Computed values

| Crystal | Space group | Case | Method | DOS within ~0.4 eV of EF [states/eV per atom] |
|---|---|---|---|---|
| Pd2Te2SeS | - | B_Se center in a sheet, 1 out of 4 | optB88-vdW | 0.465 |
| Y5ScNi2Zn4 intermetallic | C2/m, no. 12 | - | HSE06 | 0.525 |
| Y3Rh9Sn3Si2 | P-62m | neutral Si vacancy, 34-atom cell | r2SCAN | 0.383 |
| Ti2AlC MAX phase | P63/mmc, no. 194 | - | LDA | 0.409 |
| zirconium aluminum nitride (Zr3AlN) | Cmcm, no. 63 | Hf_Zr center (14-fold site), 1 out of 18 | r²SCAN+SOC | 0.542 |
| MgPtIn4 | I4/mcm | - | r2SCAN | 0.364 |
| HfZrInAl intermetallic | P4mm, no. 99 | - | PBEsol | 0.669 |
| titanium tantalum silicide (Ti2Ta3Si4) | P21/c, no. 14 | - | HSE12s | 0.319 |
| HfTiMo2N2 | Pm | - | TM | 0.457 |
| RhAg7 | Fm-3m | neutral Rh vacancy, 32-atom cell | HSE06 | 0.300 |
| titanium gold carbide (Ti3AuC) | Cmcm, no. 63 | Si_C center, 1 out of 6 | r2SCAN | 0.731 |
| TiCu3Zn4 intermetallic | P4/mmm, no. 123 | Mn_Cu center (site 2 of 3), 1 out of 12 | PBEsol | 0.450 |